Simulation summary

Crystal & Space group & System & Theory & Remark & Result & observed \\
\hline
V3Ta5 & P4/mmm & - & r2SCAN+rVV10 & - & optical reflectance for 589 nm light 44.61 %; index of refraction n for 589 nm light 2.869; k (589 nm) 2.398; index of refraction n for 193 nm light 1.401; k (193 nm) 2.833 & - \\
CrNiCo$_4$Al$_2$ & R$\bar{3}$m, rhombohedral & - & AM05 & doubtful: it includes the strain energy of another functional's geometry & E$_{form}$ -0.22 eV atom⁻¹ & - \\
MnAu$_9$Co$_2$ & P4/mmm, tetragonal & - & PBEsol+SOC & - & magnetic moment per atom 0.64 μ_B/atom & - \\
TaNb3N4 & P21/m & - & DFT-r2SCAN & - & shortest N–X distance (X in the first shell) 2.067 angstrom; longest center-to-vertex distance in the N coordination polyhedron 2.416 angstrom & - \\
Pb$_2$ScTaO$_6$ & Pmm2, orthorhombic & - & PET-OMat-S (machine-learned potential) & - & softest optical mode frequency at q = 0 (negative if unstable) -65.16 cm^-1 & - \\
InAlBi$_2$ & Cm, monoclinic & - & DFT-PBEsol & - & energy relative to the I$\bar{4}$2d ordering 11.16 meV per atom & - \\
RaPdCl$_6$ & R$\bar{3}$m, rhombohedral & - & DFT-PBEsol & - & softest optical mode frequency at q = 0 (negative if unstable) -44.31 cm^-1 & - \\
CuNbO$_3$ & P2$_1$/c, monoclinic & - & MACE-MPA-0+D3(BJ) (machine-learned potential) & - & E$_{form}$ -1.94 eV atom⁻¹ & - \\
β-Co & - & uniaxial strain ∥ [001]: -2% & DFT-HSE06 & - & magnetic moment per atom 1.83 μ_B/atom & unstrained Co (fcc, Fm-3m): saturation moment per atom 1.7 μB (bulk phase value) \\
SrFeBi$_2$O$_6$ & R3, rhombohedral & uniaxial strain ∥ [0001]: +3% & DFT-PBEsol & - & magnetic moment per atom 0.40 μ_B/atom & - \\
In$_2$SnF$_6$ & C2/m, monoclinic & - & RS-DDH & - & calculated band gap 3.46 eV & - \\
V$_2$ZrCo$_3$ & P4/mmm, tetragonal & - & PBEsol+SOC & - & calculated band gap 0.00 eV & - \\
Mo$_5$Ru$_3$Ni$_2$ & Cm, monoclinic & - & BEEF-vdW & - & N(E) within ~0.2 eV of E$_F$ 0.965 states/eV per atom & - \\
Ge$_2$Sb$_2$Se$_5$ & Cm, monoclinic & +1.5% uniaxial deformation along [100], cell otherwise fixed & HSEsol & doubtful: the cells may differ in a second way, such as a distortion that only some of them made, so their differences needn't come from the stated change & calculated band gap 0.28 eV & - \\
ZnSiSe & P3m1, trigonal & - & DFT-PBEsol & without LO-TO splitting & maximum zone-center phonon frequency (no LO-TO splitting) 300 cm^-1 & - \\
Ti$_2$CrN$_3$ & I4/mmm, tetragonal & (001) in-plane biaxial strain of -2.25% & DFT-HSE06 & - & largest on-site spin moment 2.364 μB & - \\
MgCdY6Al4 & P4/mmm & - & DFT-HSE06 & - & N(E) within ~0.4 eV of E$_F$ 0.412 states/eV per atom & - \\
AgCo$_4$ & I4/m, tetragonal & (001) in-plane biaxial strain of -3% & DFT-PBEsol & - & calculated band gap 0.00 eV & - \\
skippenite (Bi$_2$Se$_2$Te) & R$\bar{3}$m, rhombohedral & +3.6% uniaxial deformation along [0001], cell otherwise fixed & rVV10 & - & conduction-band effective mass 0.11 m₀ & - \\
CsMg$_4$SbAs$_2$ & P4/mmm, tetragonal & - & DFT-HSE06 & - & atomic volume 29.0 Å³/atom & - \\
PbGe3O8 & C2/m & +1.6% uniaxial strain along [010] & DFT-r2SCAN & - & conduction-band effective mass 0.18 m₀ & - \\
Sc$_3$Ti$_3$FeBiSb & P$\bar{6}$2c, hexagonal & - & DFT-r2SCAN & - & magnetic moment per atom 0.34 μ_B/atom & - \\
PtAgF$_6$ & C2/m, monoclinic & - & DFT-PBEsol & - & calculated band gap 0.00 eV & - \\
Rb$_2$CaMgSb$_2$ & P$\bar{4}$m2, tetragonal & uniaxial strain ∥ [001]: +0.5% & GW (G₀W₀@PBEsol) & - & calculated band gap 1.81 eV & - \\